{"formula": "bixbyite In2O3", "sg": "Ia-3", "case": "N on O's site next to Zn on In's site, charge +3, spin 1/2, on the In site with 6 O at a mean 2.19 Å, about C1 symmetry, nucleus: In with 6 O at 2.11 to 2.29 Å, 3.1 Å from the atom with the most spin", "xc": "DD-PBE0 on HSE06 geometries", "remark": "the isotropic part lacks core polarization", "isotropic ¹¹⁵In hyperfine coupling a [MHz]": 83.2, "axial ¹¹⁵In hyperfine coupling b (A∥ = a + 2b) [MHz]": 6.04}
{"formula": "wurtzite gallium mononitride", "case": "complex formed by indium replacing gallium and lithium replacing gallium, charge 0, spin 1, about C1 symmetry, nucleus: In with 4 N at 2.09 to 2.12 Å, part of the defect, 3.81 Å from the atom with the most spin", "xc": "DD-PBE0 on HSE06 geometries", "remark": "the isotropic part lacks core polarization", "isotropic ¹¹⁵In hyperfine coupling a [MHz]": -18.0, "axial ¹¹⁵In hyperfine coupling b (A∥ = a + 2b) [MHz]": 2.37}
{"formula": "indium gallium zinc oxide (InGaZnO4)", "sg": "P2/m, No. 10", "case": "tungsten replacing indium, Ga and Zn ordered in rows, charge +1, spin 1, on the In site with 6 O at a mean 2.19 Å, about C2h symmetry, nucleus: In with 6 O at 2.14 to 2.24 Å, 3.33 Å from the atom with the most spin, mean of 4 alike", "xc": "r2SCAN on HSE06 geometries", "remark": "sensitive to the k-mesh; the isotropic part lacks core polarization", "isotropic ¹¹⁵In hyperfine coupling a [MHz]": 306, "axial ¹¹⁵In hyperfine coupling b (A∥ = a + 2b) [MHz]": 2.58}
{"formula": "diamond cubic Si", "sg": "Fd-3m", "case": "In on Si's site next to Te on Si's site, charge 0, spin 1/2, about C3v symmetry, nucleus: In with 3 Si at 2.50 Å and 1 Te at 2.85 Å, part of the defect, 4.35 Å from the atom with the most spin", "xc": "r2SCAN on HSE06 geometries", "remark": "the cell is far too small for this state; the isotropic part lacks core polarization; in a test radical the isotropic part was over 25% off the all-electron value", "isotropic ¹¹⁵In hyperfine coupling a [MHz]": 41.4, "axial ¹¹⁵In hyperfine coupling b (A∥ = a + 2b) [MHz]": 3.68}